Computed values

Within r2SCAN+rVV10, Janus monolayer Pb2SeTe of SnS type with Pb–Se in the top sublayer and Pb–Te in the bottom sublayer (uniform P reversal with clamped lattice, s the all-atom path length) (remark: not checked against measurements) is found to have an armchair-direction polar displacement of the metals at reaction coordinate s = 0.06 Å of 0.15 Å, an armchair-direction polar displacement of the metals at reaction coordinate s = 0.12 Å of 0.12 Å, an armchair-direction polar displacement of the metals at reaction coordinate s = 0.19 Å of 0.08 Å, an armchair-direction polar displacement of the metals at reaction coordinate s = 0.25 Å of 0.04 Å, an armchair-direction polar displacement of the metals at reaction coordinate s = 0.32 Å of -0.02 Å and an armchair-direction polar displacement of the metals at reaction coordinate s = 0.39 Å of -0.07 Å.